Computed values

Within DFT (PBEsol), the (1 1 0) facet of orthorhombic In2AlP3 in Cmc21, #36 (slab thickness = 11.9 Å) is found to have a valence band maximum below the vacuum level of 5.42 eV.
Within HSE06 hybrid DFT, the (0 1 0) facet of monoclinic Na2HgF4 in C2/m, #12 (slab thickness = 8.5 Å) is found to have a valence band maximum below the vacuum level of 7.35 eV.
Within HSE06 hybrid DFT, Cu-site Ni (Ni_Cu) in hexagonal BaCuSn in P63/mmc, #194 (substitution level 1/8) is found to have a substitution energy of 0.46 eV.
Within HSEsol, the (1 0 0) facet of tetragonal Sr2As in I4/mmm, #139 (slab thickness = 4.8 Å) (remark: doubtful: it includes the strain energy of another functional's geometry) is found to have a surface energy per unit area of 0.32 J/m².
Within LAK, monoclinic VMoCu10 in C2/m, #12 is found to have a magnetic moment of 0.42 μB/atom.
Within r2SCAN meta-GGA, tetragonal CrNi4 in I4/m, #87 is found to have an average volume per atom of 10.5 Å³ per atom.
Within HSE06+D3, a 2D slab of monoclinic Zr2TiSn2Se10 in C2/m, #12 (1-layer slab) is found to have an energy of cleavage of 0.23 J/m².
orthorhombic CsK2CdF5 in Immm, #71 was studied in SOGGA (remark: doubtful), where its hole conductivity effective mass (directional harmonic mean) equals 1.881 m_e.
Within r2SCAN meta-GGA, the (1 0 0) facet of tetragonal Nb4CrN5 in I4/m, #87 (slab thickness = 10.3 Å) is found to have a spin polarization P close to the Fermi level of 14.25 % and a largest local magnetic moment (spin contribution) of 2.982 Bohr magnetons.
The (1 1 0) facet of post-perovskite CaIrO3 (slab thickness = 12.1 Å) was studied in DFT (PBEsol) (remark: doubtful), where its largest local magnetic moment (spin contribution) equals 0.000 Bohr magnetons.
Within r2SCAN meta-GGA, Mg-site Na (Na_Mg) in cubic MgTe in F-43m, #216 (substitution level 1/16) is found to have a substitution energy of 1.68 eV.
A neutral Cu vacancy in CoNiCuAl2 in P3m1 (30-atom cell, from the pure elements) was studied in r2SCAN+rVV10 (remark: doubtful: it includes the strain energy of another functional's geometry), where its formation enthalpy equals 1.94 eV.
Neutral H in an interstitial position (H_i) in tetragonal Ca2Ir4ZnGa3 in P-4m2, #115 (40-site supercell) was studied in mBEEF, where its D(E) averaged from about 0.4 eV below to about 0.4 eV above E_F equals 0.371 states/eV per atom.
Within r2SCAN meta-GGA, a neutral Au-on-Ag antisite in SrAu2AgZn2 in P-3m1 (36-atom cell) is found to have an average outward relaxation of the first-neighbor shell around the defect of 0.002 angstrom and a greatest distance moved by any host atom of 0.039 angstrom.
Fe substituting for Cu in UCu4Al8 in I4/mmm (1 in 8) was studied in DFT (PBEsol) (remark: doubtful), where its substitution energy equals -0.62 eV.
The (1 0 1) facet of tetragonal Ba2Sr4Bi3O2 in I4/mmm, #139 (slab thickness = 9.9 Å) was studied in TM (remark: doubtful: it includes the strain energy of another functional's geometry), where its surface energy per unit area equals 0.61 J/m².
The (0 0 1) facet of orthorhombic Fe5Al6 in Immm, #71 (slab thickness = 5.9 Å) was studied in HSE06 hybrid DFT, where its D(E) averaged from about 0.2 eV below to about 0.2 eV above E_F equals 0.217 states/eV per atom, its spin polarization P close to the Fermi level equals 35.23 % and its largest local magnetic moment (spin contribution) equals 2.795 Bohr magnetons.
cubic Ti4Mn4VFe3Al4 in P-43m, #215 was studied in r2SCAN meta-GGA (remark: doubtful), where its reflectivity at 589 nm equals 50.48 %, its RI at 589 nm equals 2.794 and its RI at 193 nm equals 1.361.
Within r2SCAN meta-GGA, a neutral Mn vacancy (Vac_Mn) in tetragonal V3Mn2Co in P4/mmm, #123 (relative to the pure elements, supercell of 24 atoms) (remark: doubtful) is found to have a formation enthalpy of 2.61 eV.
Within r2SCAN+rVV10, the (110) surface of CrIr5 in P4/mmm (3.8 Å film) (remark: doubtful: the cells may be in different spin or electronic states, so their differences needn't come from the stated change) is found to have a surface energy per unit area of 3.61 J/m².
Within r2SCAN+D3(BJ), a 2D slab of monoclinic In3GaTe2Se2 in Pm, #6 (2 ML) is found to have an energy of cleavage of 0.25 J/m².
monoclinic TaNbNi2Al4 in Cm, #8 was studied in DFT (PBEsol), where its minimum optical phonon frequency ω_min at the Γ point (imaginary modes negative) equals 69.91 1/cm.
Within MACE-MPA-0 (machine-learned potential), the (100) surface of PtNi2Cu5 in I4/mmm (3.6 Å film) is found to have a surface energy per unit area of 1.64 J/m².
monoclinic Li5PbNb2O8 in P2, #3 (closely spaced impurity pair) was studied in rVV10 (remark: doubtful: the moment doesn't fit the electron count, so bands are partly filled on this k-mesh), where its net spin magnetic moment per cell equals 0.665 Bohr magnetons and its largest local magnetic moment (spin contribution) equals 0.162 Bohr magnetons.
Within WC, Zr-site Hf (Hf_Zr) in monoclinic AgFeZr2F11 in C2/m, #12 (substitution level 1/4) is found to have a net spin magnetic moment per cell of 8 Bohr magnetons and a largest local magnetic moment (spin contribution) of 3.668 Bohr magnetons.
Within r2SCAN+D3(BJ), La-site Y (Y_La) in orthorhombic LaInOSe2 in Aem2, #39 (substitution level 1/8) is found to have a substitution energy of 0.23 eV.
Within MS-PBEl, Ba-site Sr (Sr_Ba) in rhombohedral BaLaTe2 in R3m, #160 (substitution level 1/7) is found to have a D(E) averaged from about 0.4 eV below to about 0.4 eV above E_F of 0.514 states/eV per atom.
A 2D slab of UB2O6 was studied in HISS, where its electron affinity (EA) equals 3.83 eV.
C-site N (N_C) (next to 3 Nb and 1 Si) in trigonal TaNb2SiC4 in P3m1, #156 (substitution level 1/16) was studied in HSE06 hybrid DFT, where its substitution energy equals -1.75 eV.
The (11-20) facet of rhombohedral SrNbO3 in R-3c, #167 (slab thickness = 5.7 Å) was studied in HSE06 hybrid DFT, where its D(E) averaged from about 0.2 eV below to about 0.2 eV above E_F equals 0.471 states/eV per atom.
The (1 0 0) facet of monoclinic Fe5Ni7 in C2/m, #12 (slab thickness = 5.3 Å) was studied in WC, where its magnetic moment equals 1.61 μB/atom.
Within HSE06 hybrid DFT, Fe substituting for Ni (site 2 of 2) in alpha-NiMoO4 in C2/m (1 in 4) is found to have a calculated HOMO-LUMO energy gap ΔE_HL of 1.740 eV, a net spin magnetic moment per cell of 10 Bohr magnetons and a largest local magnetic moment (spin contribution) of 3.677 Bohr magnetons.